Simulation summary

DFT (LDA) predicts that rhombohedral CrTiN₂ (R3̄m, #166) has a DOS within ~0.4 eV of EF of 0.564 states/eV per atom, a spin polarization ratio near the Fermi energy of 15.04 % and a maximum spin magnetic moment on a single atom of 2.130 μ_B.
DFT-PBE gives TaVN2 (P-6) a DOS within ~0.4 eV of EF of 0.242 states/eV per atom.
LAK predicts that rhombohedral Hg₂STe (R3m, #160) has a DOS within ~0.4 eV of EF of 0.058 states/eV per atom.
r2SCAN+rVV10 gives monoclinic HfTaC₂ (Cm, #8) a DOS within ~0.4 eV of EF of 0.241 states/eV per atom.
WC gives NaAlSi (P4/nmm) (remark: doubtful: the average over energy may be far from the value at the Fermi level itself, and can even change the other way) a DOS within ~0.4 eV of EF of 0.148 states/eV per atom.
DFT-r2SCAN gives trigonal WMo₃N₄ (P3̄m1, #164) a DOS within ~0.4 eV of EF of 0.377 states/eV per atom.
DFT-PBEsol gives Ag incorporated on the Mg sublattice (next to 12 Mg) in trigonal LiMg₂ (P3̄m1, #164) (1 in 16) a DOS within ~0.4 eV of EF of 0.441 states/eV per atom.
DFT-PBE gives As incorporated on the Si sublattice in α-moly disilicide (I4/mmm, #139) (1 in 18) a DOS within ~0.4 eV of EF of 0.168 states/eV per atom.
RPBE predicts that P substituting for S in a sheet of TaS2 (1 in 24) (remark: doubtful) has a DOS within ~0.4 eV of EF of 0.603 states/eV per atom.
LAK gives Cl incorporated on the Se sublattice in tetragonal ferrous selenide (P4/nmm, #129) (25% Cl) (remark: doubtful: the cells may be in different spin or electronic states, so their differences needn't come from the stated change) a DOS within ~0.4 eV of EF of 0.618 states/eV per atom, a spin polarization ratio near the Fermi energy of -16.55 %, a net spin magnetic moment per cell of 11.76 μ_B and a maximum spin magnetic moment on a single atom of 2.935 μ_B.
DFT-r2SCAN gives rock salt indium(II) selenide (Fm3̄m, #225) a DOS within ~0.4 eV of EF of 0.448 states/eV per atom.
r2SCAN+rVV10 gives a neutral S vacancy in tetragonal iron monosulfide (P4/nmm, #129) (32-atom cell) (remark: doubtful) a DOS within ~0.4 eV of EF of 0.487 states/eV per atom, a net spin magnetic moment per cell of 0.008 μ_B and a maximum spin magnetic moment on a single atom of 2.568 μ_B.